DFT results

vapor-phase elimination of atomic H from RhHF₂ to give RhF₂ by ωB97M-V//ωB97X-D3(BJ) (remark: not checked against measurements) -> bond dissociation energy (BDE) at 0 K 1.99 eV
gas-phase dissociation TaCl5(SMe2) → TaCl4(SMe2) + Cl by ωB97M-V//ωB97X-D3(BJ) (remark: not checked against measurements) -> bond dissociation energy (BDE) at 0 K 3.50 eV
gas-phase dissociation GaH3(OMe2) → GaH3 + Me2O by ωB97M-V//ωB97X-D3(BJ) (remark: not checked against measurements) -> bond dissociation energy (BDE) at 0 K 0.63 eV
gas-phase dissociation SnMe(vinyl) → SnMe + C2H3 by CCSD(T)//ωB97X-D3(BJ) (remark: not checked against measurements) -> bond dissociation energy (BDE) at 0 K 2.80 eV
gas-phase dissociation Nb(NtBu)(NEt2)2 → Nb(NtBu)(NEt2) + NEt2 by PBE0-D3(BJ)//ωB97X-D3(BJ) (remark: not checked against measurements; a ground state's spin is unsure) -> bond dissociation energy (BDE) at 0 K 3.77 eV
the gas-phase dissociation SiF2(NiPr2) → SiF(NiPr2) + F by r²SCAN-D4//ωB97X-D3(BJ) (remark: not checked against measurements) -> bond dissociation energy (BDE) at 0 K 4.76 eV
the gas-phase dissociation Ti(vinyl)Cl3 → TiCl3 + C2H3 by CCSD(T)//ωB97X-D3(BJ) (remark: not checked against measurements; some of this molecule's thresholds have a large triples correction) -> bond dissociation energy (BDE) at 0 K 2.72 eV
As(OH)(g) dissociating to As(g) and OH(g) by r²SCAN-D4//ωB97X-D3(BJ) (remark: not checked against measurements) -> bond dissociation energy (BDE) at 0 K 3.25 eV
vapor-phase elimination of atomic H from CHF₂CH₂ to give CHF₂CH, parent molecule: 2,2-difluoroethyl radical by CCSD(T)//ωB97X-D3(BJ) (remark: not checked against measurements) -> bond dissociation energy (BDE) at 0 K 4.72 eV
gas-phase dissociation AlH3(py) → AlH3 + pyridine, py: pyridine by CCSD(T)//ωB97X-D3(BJ) (remark: not checked against measurements) -> bond dissociation energy (BDE) at 0 K 1.28 eV
gas-phase dissociation Zr(MeCp)2 → Zr(MeCp) + MeCp by B2GP-PLYP-D3(BJ)//ωB97X-D3(BJ) (remark: not checked against measurements; a ground state's spin is unsure; an electronic state is unsure) -> bond dissociation energy (BDE) at 0 K 5.18 eV
the gas-phase dissociation MoO2(NMe2)2 → MoO2(NMe2) + NMe2 by B2GP-PLYP-D3(BJ)//ωB97X-D3(BJ) (remark: not checked against measurements) -> bond dissociation energy (BDE) at 0 K 3.55 eV
gas-phase dissociation P(OMe) → P + OCH3 by B2GP-PLYP-D3(BJ)//ωB97X-D3(BJ) (remark: not checked against measurements) -> bond dissociation energy (BDE) at 0 K 3.27 eV
dissociation of gaseous PN into P and N atoms, parent molecule: phosphorus mononitride by r²SCAN-D4//ωB97X-D3(BJ) (remark: not checked against measurements) -> bond dissociation energy (BDE) at 0 K 5.89 eV
gas-phase dissociation MoCl4(NEtMe) → MoCl4 + NEtMe by r²SCAN-D4//ωB97X-D3(BJ) (remark: not checked against measurements) -> bond dissociation energy (BDE) at 0 K 1.78 eV
gas-phase dissociation AlMe(NCO) → Al(NCO) + CH3 by CCSD(T)//ωB97X-D3(BJ) (remark: not checked against measurements) -> bond dissociation energy (BDE) at 0 K 1.47 eV